Computed values

| Crystal | Space group | Method | Result |
|---|---|---|---|
| tetragonal Ba2In4Pd3Pt | P-4m2 | r2SCAN | imaginary dielectric function ε2 (interband only) at 0.5 eV 68; imaginary dielectric function ε2 (interband only) at 0.75 eV 41; imaginary dielectric function ε2 (interband only) at 1 eV 36; imaginary dielectric function ε2 (interband only) at 1.25 eV 28; imaginary dielectric function ε2 (interband only) at 1.5 eV 22; imaginary dielectric function ε2 (interband only) at 2 eV 12 |
| rhombohedral S8YbZr4 | R-3m | r2SCAN | imaginary dielectric function ε2 (interband only) at 3 eV 6.6; imaginary dielectric function ε2 (interband only) at 5 eV 5.3 |